Calculated properties

ordered Cs1.75Li1.25As7 (Fd-3m, No. 227) by hybrid DFT (HSE06) → ΔE_f -0.32 eV/atom
MgCoSb2 (P3) by r2SCAN+rVV10 → ΔE_f -0.14 eV/atom
Fe2ZrS7 (Pm) by r2SCAN+rVV10 → calculated band gap 0.43 eV
chalcopyrite MgSiAs2 by DFT (r2SCAN) → compression modulus 66 GPa
GeSe3 (Pna21) by r2SCAN+rVV10 → magnetic moment 0.00 μB per atom
TiTa2V2C4As (P63/mmc, No. 194), (0001) face by DFT (PBEsol) → work function Φ 5.24 eV
Hf2Ta4W7 (R-3m, No. 166) by BEEF-vdW → shear modulus G 82 GPa, Young's modulus of elasticity 219 GPa
Zn2CoF6 (Pbcn) by r2SCAN+U+rVV10 (remark: the magnetic order is undecided) → magnetic moment 0.33 μB per atom
Fe2Co3In (P-3m1, No. 164) by DFT (r2SCAN) → ΔE_f -0.05 eV/atom
LaTiTaN4 (Pbca) by DFT (r2SCAN) → volume per atom 12.5 Å³/atom
CuIrO3 (P-1, No. 2) by DFT (r2SCAN) → density 9.36 g cm⁻³, ΔE vs. competing phases 144 meV/atom, cohesion energy 4.64 eV/atom, density of states at the Fermi level 0.09 per eV per atom
Ta3V5Ru16ZnSi7 (I-4m2, No. 119) by DFT (r2SCAN) → density 10.38 g cm⁻³, ΔE vs. competing phases -16 meV/atom, cohesion energy 6.31 eV/atom, density of states at the Fermi level 0.07 per eV per atom
VPd2 (Immm) by DFT (r2SCAN) → compression modulus 178 GPa
Lu4O5 (P1, No. 1) by DFT (r2SCAN) → density 9.92 g cm⁻³, ΔE vs. competing phases 86 meV/atom, cohesion energy 6.99 eV/atom
CrSnSeO4 (P1, No. 1) by r2SCAN+U+rVV10 → volume per atom 13.5 Å³/atom
K2PtAs2 (Cmcm, No. 63) by DFT (r2SCAN) → density 5.00 g cm⁻³, ΔE vs. competing phases 6 meV/atom, cohesion energy 3.25 eV/atom
LiSbBr4 (P2/m) by r2SCAN+rVV10 → compression modulus 17 GPa
Zr3TaMo2B2N4 (Amm2) by DFT (r2SCAN) → density 8.93 g cm⁻³, ΔE vs. competing phases 74 meV/atom, cohesion energy 6.98 eV/atom, density of states at the Fermi level 0.26 per eV per atom
GaReI6 (R3m) by r2SCAN+rVV10 → magnetic moment 0.00 μB per atom
SrZnAl2S5 (P21/c, No. 14) by DFT (r2SCAN) → density 2.95 g cm⁻³, ΔE vs. competing phases 56 meV/atom, cohesion energy 4.29 eV/atom
CaLa2As2Te (P3m1) by r2SCAN+rVV10 → shear modulus G 36 GPa, Young's modulus of elasticity 88 GPa
Cs2TeO3 (P-3m1) by DFT (r2SCAN) → volume per atom 26.8 Å³/atom
HfRh4In3 (I4/mmm) by DFT (r2SCAN) → calculated band gap 0.00 eV
RuCu3Si3 (C2/m, No. 12) by DFT (r2SCAN) → magnetic moment 0.00 μB per atom